Computed values

formula	space group	theory	lowest optical phonon at the zone centre (negative if imaginary) [cm⁻¹]
ordered Ta0.5Nb0.5N	P3m1	PET-OMat-S (machine-learned potential)	77.78
Al3AsSb2	Imm2	revPBE	67.90